Computed values

Formula & Space group & Case & Method & Remark & Result \\
\hline
Li2MgIr & P-43m & (111) surface, ending in half a plane of Li over LiMg3 & r2SCAN & - & vacuum work function 3.3 eV \\
Nb2Ir2GaSb & I-42d & self-trapped hole & r2SCAN & no self-trapped carrier was found & self-trapping energy 0.00 eV \\
CrMnAl (101) & I4mm & outermost layer Cr, subsurface Al & r2SCAN & - & vacuum work function 3.9 eV \\
NbSe$_{0.5}$S$_{1.5}$ & P6$_{3}$/mmc & configurationally random alloy & r2SCAN+rVV10 & - & energy of mixing 1.7 meV atom⁻¹; regular solution parameter Ω 0.013 eV per shared site; net spin magnetization 0.26 μB/atom; mass density 4.91 g/cc; deviation from Vegard's law, (V − V$_{Vegard}$)/V$_{Vegard}$ 0.6 % \\